DFT results

* BaSb2O6 in P-31m: MACE-MPA-0 (machine-learned potential) formation energy -2.09 eV/atom
* MnSTe(100) surface in Pca21, t_film = 5.9 Å: GGA-PBEsol (remark: doubtful) density of states within about 0.2 eV of the Fermi level 0.419 states/eV per atom, spin polarisation near the Fermi level -59.94 %
* Si3C in P3m1, (11-20) surface, 8.4 Å film: r²SCAN ionization potential 4.82 eV
* AuPd(11-20) surface in R-3m, t_film = 5.6 Å: r²SCAN calculated band gap 0.00 eV
* Nb4As3P in Cm, Sb substituting for P, 1 in 6: r2SCAN+D3(BJ)-ATM density of states within about 0.4 eV of the Fermi level 0.248 states/eV per atom
* ZrHfN2Cl2 in R3m, neutral zirconium interstitial (Zr_i), 24-atom host supercell: PBE+D3(BJ) (remark: doubtful: the moment doesn't fit the electron count, so bands are partly filled on this k-mesh) net spin moment of the cell 2.495 μB, largest spin moment on one atom 1.291 μB
* CaMg9Co2 in P6/mmm: r²SCAN density of states within about 0.4 eV of the Fermi level 0.686 states/eV per atom
* Ta3CN2 in Amm2: GGA-PBE (remark: doubtful: the average over energy may be far from the value at the Fermi level itself, and can even change the other way) density of states within about 0.4 eV of the Fermi level 0.228 states/eV per atom
* hexagonal iron selenide(10-10) surface in P63/mmc, t_film = 6.6 Å: GGA-PBE mean distance to the nearest neighbour 2.407 Å, distance between the film's outermost nuclei 5.752 Å, shortest distance between two atoms 2.268 Å
* kesterite Ag2ZnGeS4 in I-4, In substituting for Ge, 1 in 4: GGA-PBEsol lattice constant a 5.637 Å, lattice constant c 10.66 Å, mean distance from the doped site to its 4 nearest neighbours 2.448 Å, change in volume per atom 1.516 %
* Cr2HfZr3N6 in P-62m: GGA-PBEsol formation energy -1.29 eV/atom
* TaSSe in P3m1, phosphorus-on-selenium substitution (PSe) (site 4 of 4), sublattice concentration 1/12: PBE+D3(BJ) substitution energy 1.36 eV
* B3NP2(100) surface in Imm2, t_film = 9.0 Å: GGA-PBEsol electron affinity 4.66 eV
* Ga3As2Bi(100) surface in I-4m2, t_film = 8.5 Å: PBEsol+D3(BJ) electron affinity 3.95 eV
* BiSbSe2Te in R-3m, freestanding sheet, layer count 3: rVV10 electron affinity 4.93 eV
* InGaPAs in Cm, neutral P interstitial, 36-atom cell: LDA (remark: doubtful: the moment doesn't fit the electron count, so bands are partly filled on this k-mesh) net spin moment of the cell 0.750 μB, largest spin moment on one atom 0.286 μB
* Sn4SeS3 in Pm, freestanding sheet, layer count 2: GGA-PBEsol (remark: doubtful) ionization potential 4.23 eV
* CaLaSn in P63/mmc: r²SCAN formation energy -0.71 eV/atom
* WSSe in Cm, sheet, 1 layer: PET-OMAD-S+D3(BJ) (machine-learned potential) cleavage energy 0.88 J/m2
* TiNiGeSi in Pmn21, (100) surface, 3.9 Å film: RPBE work function 4.40 eV
* ZrN in P63/mmc, (10-10) surface, 11.0 Å film: GGA-PBEsol work function 3.43 eV [experiment: ZrN (Fm-3m): work function = 3.9 eV]
* Nb2CN in P3m1: GGA-PBE density of states within about 0.2 eV of the Fermi level 0.719 states/eV per atom
* tin monoxide in Pmn21: PBE+D3(BJ) (remark: doubtful) lattice constant c 3.867 Å
* In3Al2GaN6 in Cm, (010) surface, 14.9 Å film: GGA-PBEsol ionization potential 5.20 eV